compound  symmetry  method  formation energy [eV atom⁻¹]
Ge7Si  P-43m  r2SCAN+rVV10  0.01
Sr10As9  R-3m  r2SCAN+rVV10  -1.24
ScB  R-3m  r2SCAN  -0.65
Ti₃Re₃Si₂P  P6̄2m  PBE  -0.78